| Crystal | Space group | System | Method | Remark | E_surf [J m⁻²] |
|---|---|---|---|---|---|
| Rb2GeClBr3 | Immm | (100)-oriented surface, film thickness 7.8 Å | PBEsol | - | 0.18 |
| YScIn2N4 | P4mm | (110)-oriented surface, film thickness 11.7 Å | r2SCAN+SOC | doubtful: it includes the strain energy of another functional's geometry | 0.96 |
| Al5S8 | F-43m | (001)-oriented surface, film thickness 4.9 Å | PBEsol | - | 0.21 |
| Co3Cu2Al8 | Cmmm | (110)-oriented surface, film thickness 19.6 Å | HSE06 | doubtful: it includes the strain energy of another functional's geometry | 1.50 |
| LaY5As6 | C2/m | (010)-oriented surface, film thickness 18.5 Å | HISS | doubtful: it includes the strain energy of another functional's geometry | 1.53 |
| Ti4C3O | R-3m | (11-20) surface, 6.1 Å film | MS0 | doubtful: it includes the strain energy of another functional's geometry | 3.26 |
| Ge3C | R-3m | (11-20)-oriented surface, film thickness 7.3 Å | LDA | doubtful: it includes the strain energy of another functional's geometry | 0.99 |
| YbCuSb2 | P4/nmm | (100)-oriented surface, film thickness 12.9 Å | HSE06 | doubtful: it includes the strain energy of another functional's geometry | 0.69 |